We ran r2SCAN+rVV10 on BaSeS3 (Pnma) (remark: without LO-TO splitting) and found that its ω_max(Γ) is 388 1/cm.
We ran DFT (r2SCAN) on TiRuRhAl (F-43m) (at 300 kelvin) and found that its frequency at 50% cumulative lattice thermal conductivity for 100 nm grains is 148 1/cm and its frequency at 90% cumulative lattice thermal conductivity for 100 nm grains is 264 1/cm.
We ran r2SCAN+rVV10 on Hg2ZnSe3 (Cc) and found that its average vibrational frequency of the mercury atoms is 58 1/cm, its average vibrational frequency of the zinc atoms is 142 1/cm and its average vibrational frequency of the selenium atoms is 151 1/cm.
We ran DFT (r2SCAN) on CaNi2Ge2 (I4/mmm) and found that its resistivity ρ at 300 K is 18.0 uOhm cm.
When Na2Sn(C2O4)2 (C2/c) is calculated with DFT (r2SCAN), the low-frequency dielectric constant is 8.1.
When AgZnInSe3 (Cm) (at 300 K) is calculated with r2SCAN+rVV10, the intragrain lattice thermal conductivity along a for a grain size of 100 nm is 0.83 W m⁻¹ K⁻¹, the κ_L along b in a single 100 nm grain is 1.4 W m⁻¹ K⁻¹ and the lattice thermal conductivity κ_L of an individual 100 nm crystallite along the c axis is 0.76 W m⁻¹ K⁻¹.
When Rb2SiS3 (C2/m) is calculated with r2SCAN+rVV10, the enthalpy of formation is -1.32 eV atom⁻¹.
We ran r2SCAN+rVV10 on AgIn3As2S2 (P-4m2) and found that its mean vibrational frequency is 158 1/cm, its first-moment Debye temperature is 303 K, its maximum phonon gap is 27 1/cm, its zero-point vibrational energy is 29.3 meV per atom and its c_v at 298 K is 0.282 J/g·K.